First-principles data

At the rev-vdW-DF2 level, an ordered monolayer of the carboxylic acid C5H10O2 (R-COOH → RCOO* + H*, R = butyl, H* on a surface anion) on clean GaN(10-10) surface (molecules packed at 3.04 per nm², 1 to a cell) (remark: this kind of calculation missed its lab check; such changes were mostly too negative) shows a change in work function on coating (the step in the vacuum level, with no band bending) of -1.37 eV.

At the RPBE//r2SCAN+rVV10 level, the reaction In(NMe3)* + NMe3(g) → In(NMe3)2* at a top In atom (originally bonded to 6 F) on InF$_3$ (01-12) surface (A = 1.17 nm² per surface cell) (remark: not checked against measurements; a state may be metastable) shows a reaction energy of the ligand's uptake of 1.04 eV.

According to ωB97M-V/SMD//B3LYP-D4, the third transition state in the aqueous cleavage of the Si-O bond of Si(C(CH3)3)(OH)2-OSiH3 (a cluster model of a low-k film or a silane's monolayer) by HF with H3O⁺ (3 further explicit waters, etchant at 1 mol/L, its parts already together, associative path; at this point: H transfer) has a Si-O Wiberg bond order (bond to the leaving group) of 0.34, an intrinsic atomic orbital charge on the central Si of 1.80 e and an intrinsic atomic orbital charge on the leaving O of -0.83 e.

At the one-shot HSE06 on r2SCAN+rVV10 orbitals and geometries level, a vacuum-separated Hf$_{0.5}$Zr$_{0.5}$O$_2$ (010) slab containing 6 cation planes and constructed from the non-centrosymmetric orthorhombic structure (space group Pca2_1) (polar axis c, Hf and Zr in alternate planes, 2×1 cell, bare, doped with 2 N for O and 1 O vacancy per 53 Å² cell, dopants in the outermost cation layer) (remark: the same calculation in r2SCAN+rVV10 missed its lab check; the doped film is only metastable with the dopants in the middle; includes a rearrangement of a face with the dopants in the middle) shows a segregation energy from the film's middle (negative if favorable) of -0.077 eV per N.

According to LDA, monoclinic (P21/c) Hf0.5Zr0.5O2 with Ba on 6.25% of the cation sites and W on 6.25% of the cation sites (stress-free, one quasi-random Hf14Zr14Ba2W2O64 cell) (remark: not checked against measurements) has a mean optical permittivity of 5.29.

At the PBE0-D3(BJ)/SMD//B3LYP-D4 level, the aqueous cleavage of the Si-H bond of Si-H on the dimer of a nine-atom cage cut from Si(100) and capped with H (a cluster model of silicon) by F⁻ with NH4⁺ (3 more waters included explicitly, 1 mol dm⁻³ etchant with its components already associated, proceeds associatively) (remark: this method missed its lab check) shows a Gibbs energy of the reactant complex relative to the separated reactants (25 °C) of 25.6 kJ/mol, a Gibbs energy of the first transition state relative to the separated reactants (Si-F forms, 25 °C) of 71.9 kJ/mol, a Gibbs energy of the intermediate relative to the separated reactants (adduct, 25 °C) of 62.7 kJ/mol, a Gibbs energy of the second transition state relative to the separated reactants (Si-H breaks and H transfer, 25 °C) of 115.8 kJ/mol and a Gibbs energy of the product complex relative to the separated reactants (25 °C) of 5.2 kJ/mol.

At the r2SCAN on r2SCAN+rVV10 geometries level, the reaction Zn-O + CH3OH → Zn-OCH3 + H-O of one molecule with one Zn-O bond in amorphous phase of InGaZnO$_4$ (one scissile bond of 2.05 Å picked for a low-energy TS, attacked Zn centre bearing 4 O, departing O bearing 2 Ga and 2 Zn at 99°, 113° and 126° to the scissile bond) (remark: the same calculation in r2SCAN+rVV10 missed its lab check on reaction energies; a learned potential made the glass; other bonds change too; the search is unsure in glasses with a metal; the molecule falls apart with no barrier) shows a reaction energy (from the free gas and the empty glass, negative if favourable) of 1.12 eV.

At the rev-vdW-DF2 level, the reaction ScCp3(g) + 1/2 Si2Cl6(g) + 3 H2(g) → ScSi(s) + 3 CpH(g) + 3 HCl(g) (remark: this method missed its lab check, putting depositions too far uphill) shows an electronic reaction energy of 3.75 eV, a reaction free energy with each gas at 1 bar (200 °C) of 2.46 eV, a reaction free energy with each gas at 1 bar (300 °C) of 2.17 eV and a reaction free energy with each gas at 1 bar (400 °C) of 1.89 eV.

At the r2SCAN+rVV10 level, the band of the O-H stretch of hydrogen-bonded OH bonded to Si (one mode per cell) at the reacting site before the step Y-O-H* + HfCl4 → Y-O-HfCl3* + HCl (earlier: YCp3 binds at O-H and loses Cp as CpH, then H2O replaces the grafted group's Cp with OH, releasing CpH (twice)) on α-cristobalite SiO2(101) with 4.9 single silanols per nm² (1.6 nm² cell) (remark: one OH had gained or lost an atom beforehand, which the equation doesn't show) shows a mean length of the stretching bonds of 0.968 Å and a hydrogen-bond length from H to O of 2.10 Å.

At the ωB97M-V//ωB97X-D3(BJ) level, the gas-phase dissociative ionization e⁻ + NiH(iPr-amd) → Ni(iPr-amd)⁺ + H + 2 e⁻ (iPr-amd: N,N'-diisopropylacetamidinato) (remark: not checked against measurements) shows a thermochemical threshold energy at 0 K of 8.90 eV.

According to rev-vdW-DF2, the reaction MoCp(CO)2(NO)* → Mo(cyclo[CCHCHCHCH])(CO)2(NO)* + H* on Mo(110) precovered with 11.4 O per nm² (lateral cell area: 1.75 nm²) (remark: this method missed its lab check on clean surfaces' barriers; the layer has a lower arrangement that the search missed; the layer rearranges into a higher form than its reference, and a lower one may exist) has an energy of the transition state relative to the gas-phase reactant of -1.65 eV and an energy of the transition state less that on the clean surface, both relative to the gas of 2.49 eV.

According to harmonic transition-state theory on rev-vdW-DF2, the decomposition of chemisorbed or physisorbed CH$_3$C(CH$_3$)CH$_3$ to surface-bound CH$_3$C(CH$_2$)CH$_3$ and H on Hf/N-terminated HfN(100) (remark: this method missed its lab check on barriers) has a log10 of the forward rate constant in s⁻¹ (200 °C) of 0.0, a log10 of the forward rate constant in s⁻¹ (300 °C) of 2.3, a log10 of the forward rate constant in s⁻¹ (400 °C) of 4.0 and a log10 of the backward rate constant in s⁻¹ (300 °C, per site at unit coverages) of 3.5.

According to r2SCAN+rVV10, SiH(NMe2)3 adsorbed on Si(100)-(2×1), with one F on each dimer atom (associative (non-dissociative) adsorption at 0.85 nm⁻²) (remark: not checked against measurements) has an adsorption energy (negative if bound) of -0.59 eV.

According to LAK on r2SCAN geometries, an O atom (bonded to 2 In and 1 Ga; 2.74 Å from the defect) at an O vacancy (charge +2; the missing O was bonded to 1 In and 2 Ga; nearest metals Ga at 1.8 Å, Ga at 2.3 Å, In at 2.5 Å, In at 3.1 Å and In at 3.4 Å) in amorphous In-Ga oxide (In:Ga = 1:1) (remark: such values missed their lab check; a learned potential made the glass) has a quadrupole coupling C_Q of ¹⁷O of 4.56 MHz.

At the HSE06 ΔSCF on r2SCAN+rVV10 geometries level, a C atom (in C4F5; bonded to 2 C and F) of reacted hexafluorobutadiene (split into C4F5 (on O) and F (on Hf)) on aminated m-HfO$_2$(001) with 3.8 bridging NH$_2$/nm² and 3.8 bridging OH/nm² (surface coverage 0.95 nm⁻²) (remark: its lab check passed, but had no case like this; the surface is metastable, as it has a lower form; other products may be lower) shows a core-level C 1s binding energy (from the vacuum level of the adsorbate-free surface, calibrated to one measured line) of 292.02 eV.

At the HSE06-D3(BJ)//r2SCAN+rVV10 level, the reaction AsH2C(CH3)3(g) → AsH2* + C(CH3)3* (dissociative adsorption; AsH2 goes to the In atom and C(CH3)3 to the P atom) at two bonded surface atoms (bare In and bare P) on clean InP(110) (1.47 nm² cell) (remark: not checked against measurements) shows an adsorption energy before reaction (negative if bound) of -1.22 eV and a reaction energy (from the separated reactants to the product) of -1.62 eV.

At the harmonic transition-state theory on rev-vdW-DF2 level, scission of a ring bond in cyclo[CCHCHCHCHCH]*, yielding CHCHCHCHCCH*, on Cu(111) (remark: this method missed its lab check on barriers) shows a log10 of the forward rate constant in s⁻¹ (200 °C) of -12.5, a log10 of the forward rate constant in s⁻¹ (300 °C) of -8.0, a log10 of the forward rate constant in s⁻¹ (400 °C) of -4.9 and a log10 of the backward rate constant in s⁻¹ (300 °C) of 5.5.

At the DD-PBE0 on HSE06 geometries level, germanium on a lattice site neighboring a lattice vacancy in cubic diamond (C) (charge -1, spin 1/2, about C2h symmetry, nucleus: C with 3 C at 1.51 to 1.54 Å and 1 Ge at 2.00 Å, 2.74 Å from the atom with the most spin, mean of 2 alike) shows an isotropic ¹³C hyperfine coupling a of -12.0 MHz, an axial ¹³C hyperfine coupling b (A∥ = a + 2b) of -1.03 MHz and a net spin on the atom (in its Voronoi cell) of -0.010 electrons.

At the HSE06 level, a Si dangling bond (backed by three O) with added OH near the interface of SiO2 on Si0.5Ge0.5(001) strained to Si (3.2 Å deep in a-SiO$_2$, measured from interface 2) (remark: one site in one model; the site was built around H, so may be tight; a lower structure may be missing; not checked against measurements) shows a binding energy (positive if bound) relative to a free OH radical (charge 0 before and after) of 5.87 eV, a binding energy (positive if bound) relative to a free OH radical (Fermi level at the VBM of Si0.5Ge0.5) of 5.87 eV, a binding energy (positive if bound) relative to a free OH radical (Fermi level at mid-gap of Si0.5Ge0.5) of 5.87 eV and a binding energy (positive if bound) relative to a free OH radical (Fermi level at the CBM of Si0.5Ge0.5) of 5.87 eV.

At the r2SCAN level, a chromium substitutional on nickel in orthorhombic Ni$_2$Si (space group Pnma) (most stable of the symmetry-inequivalent sites, chemical-potential limits from the pure elements or the onset of spontaneous vacancies, other compounds neglected) (remark: not checked against measurements) shows a solution energy (Ni-rich, Cr from bulk Cr) of 0.89 eV and a solution energy (Si-rich, Cr from bulk Cr) of 0.10 eV.

At the rev-vdW-DF2 with HSE06 band edges level, an iridium substitutional on gallium in cubic AlGa$_7$As$_8$ (space group F-43m) (ordered alloy, Wyckoff position 4a, coordinated by 4 As at an average distance of 2.46 Å, chemical potentials referenced to the elemental phases) (remark: not checked against measurements) shows a formation energy with Fermi level in mid gap of 2.22 eV and a most stable charge with Fermi level in mid gap of 0.00 e.

According to r2SCAN on r2SCAN+rVV10 geometries, a surface Pt atom (bonded to H and 9 Pt; level with the adsorbate-free surface's top heavy atom; one of 3 alike) beside the adsorbed product of the step SiHMe3 → SiMe3* + H* on uncovered (111) face of platinum (surface coverage 0.94 nm⁻²) (remark: the program warned about the relaxation's electronic state; the product may have lower forms) has a Bader charge of Pt (ground state) of -0.03 e and a Bader charge of Pt (with the core hole, counting its charge) of 0.04 e.

According to PBEsol ΔSCF on HSE06 geometries, a Si atom (bonded to 4 Si at 2.37 to 2.61 Å; 2.1 Å from the defect's centre; 6.6 Å into the Si0.75Ge0.25 from the interface) at a Ge vacancy (charge -2; 7.7 Å into the Si0.75Ge0.25 from the interface) in a stack of SiO2 on Si0.75Ge0.25(001) strained to Si (remark: atoms' shifts narrowly missed their lab check; one small model of the interface; the alloy is an ordered stand-in; the frozen core made Si's shifts 12% too large in test molecules) has a core-level Si 2p binding-energy shift (relative to the same atom without the defect) of -0.79 eV, an initial-state part of the Si 2p shift (relative to the same atom without the defect) of -0.65 eV and a final-state (screening) part of the Si 2p shift (relative to the same atom without the defect) of -0.14 eV.

According to r2SCAN+rVV10, the reaction O-H* + Zr(NMe2)4 → O-Zr(NMe2)3* + HNMe2 (first ligand exchange) on Ge(100)-(2×1):OH,H with one OH and one H per dimer and the OH groups aligned along one side of the row (lateral cell area of 1.28 nm²) has a zero-point correction to the adsorption energy before reaction of 0.02 eV and a zero-point correction to the reaction energy (from the separated reactants to the separated products) of 0.05 eV.

At the LAK ΔSCF on r2SCAN geometries level, an In atom (neighbours O at 2.16, 2.19, 2.19 and 2.20 Å; H at 1.82 Å; nearest metal Ga at 3.37 Å; 1.82 Å from the defect) at interstitial H (charge -1; as H on metal; nearest metals In at 1.8 Å, Zn at 2.2 Å, In at 2.8 Å, In at 3.2 Å and In at 3.2 Å) in amorphous phase of In-Ga-Zn-O with 10:1:1 cation stoichiometry (remark: not checked against measurements; a learned potential made the glass; usually not the lowest form at this charge; includes a lasting rearrangement of the glass; without the cell's charged background, about 0.2 eV higher per unit of positive charge) shows a core-level In 3d binding-energy shift (relative to its element's mean in the defect-free film) of 0.07 eV.

At the harmonic transition-state theory on r2SCAN+rVV10//rev-vdW-DF2 level, the reaction TiCpCl3* → TiCpCl2* + Cl* on Si-terminated C54-TiSi2(111) precovered with 8.8 Cl per nm² (lateral cell area: 1.36 nm²) (remark: the same calculation in rev-vdW-DF2 missed its lab check on clean surfaces' barriers; the surface itself rearranges; the layer rearranges into a lower form than its reference; the layer has a lower arrangement that the search missed; counts from the reactant's rearranged layer; the top may be too high, as its layer is in a higher form than the reactant's; the search may have missed a lower arrangement of the layer; may include a further rebuilding of the surface; no saddle, and the path may rise further; may be too fast, as any rise to the separated fragments isn't counted) shows a log10 of the forward rate constant in s⁻¹ (200 °C) of -11.7, a log10 of the forward rate constant in s⁻¹ (300 °C) of -7.7 and a log10 of the forward rate constant in s⁻¹ (400 °C) of -4.9.

According to r2SCAN+rVV10, a substrate-free ZrO$_2$ film 6 cation layers thick, cut parallel to the (100) plane of the cubic Fm-3m crystal (1 H$_2$O adsorbed on each surface per 26 Å² cell) (remark: not checked against measurements; the film left that phase as it relaxed, and what it became depends on the search) has a mean bond length of O bound to 2 cations (at the surface) of 2.01 Å, a mean Bader charge of O bound to 2 cations (at the surface) of -1.27 e, a mean bond length of O bound to 3 cations (at the surface) of 2.14 Å, a mean Bader charge of O bound to 3 cations (at the surface) of -1.35 e, a mean bond length of OH bound to 2 cations (at the surface) of 2.17 Å and a mean Bader charge of OH bound to 2 cations (at the surface) of -0.68 e.

According to RPBE//rev-vdW-DF2, the CHCHCCHCHCHC adsorbate on Rh(100) (remark: the same calculation in rev-vdW-DF2 missed its lab check) has a formation energy (against CH4(g) and H2(g)) of 8.40 eV.

According to r2SCAN, H_i in a-In-Si-O (In:Si = 5:1) (155-atom supercell, sample 1) (remark: a learned potential made the glass; not checked against measurements) has a mean energy over all O sites, relative to the most stable form found (charge +1) of 0.86 eV and a standard deviation of the energy over all O sites (charge +1) of 0.46 eV.

At the RPBE//rev-vdW-DF2 level, Al(C$_2$H$_5$)$_3$ adsorbed on Al-terminated Al$_3$Ta(110) precovered with 5.0 I per nm² (lateral cell area: 1.4 nm²) (remark: a rough estimate, and no saddle) shows an energy to press the molecule through the layer, relative to the gas of 2.33 eV.

According to r2SCAN+rVV10, the etch reaction AlF3(s) + 3 iPrOH(g) → Al(OiPr)3(g) + 3 HF(g) of bulk AlF$_3$ crystal (space group R-3c) has an overall reaction energy per atom removed of 4.92 eV.

At the PBEsol on HSE06 geometries level, a bismuth substitutional on lanthanum in hexagonal La$_2$O$_3$ (space group P-3m1) (charge +1, spin 1/2, about C3v symmetry, nucleus: La with 7 O at 2.38 to 2.75 Å, 5.32 Å from the atom with the most spin, mean of 3 alike) (remark: this charge is never the stable one) shows a net spin on the atom (in its Voronoi cell) of 0.004 electrons.